Compound & Method & Interfacial distance [angstrom] \\
\hline
Ag(111) deposited on ZnO(10$\bar{1}$0) (wurtzite type) & r²SCAN+rVV10 & 2.28 \\
V(110) deposited on Ti-terminated Ti$_{3}$AlC$_{2}$(0001) (312 MAX type) & r²SCAN+rVV10 & 2.42 \\
Au(111) deposited on LaScO$_{3}$(001) (orthorhombic perovskite type) & r²SCAN+rVV10 & 2.32 \\
Pb(001) on HfO2(110) (polar orthorhombic hafnia structure) & r²SCAN+rVV10 & 2.45 \\
Au(001) deposited on AlF$_{3}$(01$\bar{1}$2) (rhombohedral trifluoride type) & r²SCAN+rVV10 & 2.00 \\
Sb(0001) deposited on HfO$_{2}$($\bar{1}$11) (baddeleyite structure) & r²SCAN+rVV10 & 2.04 \\
Fe(110) deposited on NaTaO$_{3}$(010) (orthorhombic perovskite type) & r²SCAN+rVV10 & 2.10 \\
Pd(111) deposited on SiO$_{2}$(0001) (quartz structure) & r²SCAN+rVV10 & 2.92 \\
Cu(001) deposited on YVO$_{4}$(110) (zircon type) & r²SCAN+rVV10 & 1.72 \\
Ru(0001) on Sn-ended CaSnO3(010) (orthorhombic perovskite structure) & r²SCAN+rVV10 & 1.76 \\
RuAl(110) on ZrO2(111) (baddeleyite structure) & r²SCAN+rVV10 & 2.00 \\
Al(111) on LiF(110) (rock salt structure) & r²SCAN+rVV10 & 2.34 \\
Ir(111) deposited on MgWO$_{4}$(010) (wolframite type) & r²SCAN+rVV10 & 2.23 \\
Sn(100) on TiO2(101) (anatase structure) & r²SCAN+rVV10 & 2.38 \\
Ag(001) on ZrO2(101) (tetragonal zirconia structure) & r²SCAN+rVV10 & 2.15 \\
Ag(001) deposited on TiO$_{2}$(110) (brookite structure) & r²SCAN+rVV10 & 1.87 \\
Pt$_{3}$Sn(111) deposited on SnO$_{2}$(110) (rutile type) & r²SCAN+rVV10 & 1.91 \\
Au(111) deposited on Al$_{2}$O$_{3}$(11$\bar{2}$0) (corundum structure) & r²SCAN+rVV10 & 2.29 \\
Ag(001) deposited on YTaO$_{4}$($\bar{1}$11) (M′-fergusonite type) & r²SCAN+rVV10 & 2.18 \\
Bi(0001) deposited on MgCO$_{3}$(10$\bar{1}$4) (calcite type) & r²SCAN+rVV10 & 2.80 \\
Cu(111) on TaN(001) (rock salt structure) & r²SCAN+rVV10 & 2.29 \\
Cr(110) deposited on Sr-terminated SrHfO$_{3}$(101) (orthorhombic perovskite type) & r²SCAN+rVV10 & 2.57 \\
Ru(0001) deposited on LaAlO$_{3}$(10$\bar{1}$0) (rhombohedral perovskite type) & r²SCAN+rVV10 & 2.17 \\
Ni(001) deposited on ZnWO$_{4}$(010) (wolframite type) & r²SCAN+rVV10 & 1.75 \\
CuZn(110) on YAlO3(001) (orthorhombic perovskite structure) & r²SCAN+rVV10 & 1.97 \\
Ru(0001) on MgGa2O4(001) (spinel structure) & r²SCAN+rVV10 & 2.21 \\
Ag(111) deposited on Ti-terminated CaTiO$_{3}$(010) (orthorhombic perovskite type) & r²SCAN+rVV10 & 2.31 \\
CuPd(110) deposited on CaF$_{2}$(111) (fluorite type) & r²SCAN+rVV10 & 2.35 \\
Ag(111) deposited on La-terminated La$_{2}$SiO$_{5}$(010) (X1 oxyorthosilicate type) & r²SCAN+rVV10 & 2.42 \\
Ag(111) on YF3(001) (β-YF3 structure) & r²SCAN+rVV10 & 2.38 \\
Rh(001) deposited on La$_{2}$SiO$_{5}$(100) (X1 oxyorthosilicate type) & r²SCAN+rVV10 & 2.28 \\
Au(111) deposited on ZrO$_{2}$(100) (polar orthorhombic hafnia structure) & r²SCAN+rVV10 & 2.30 \\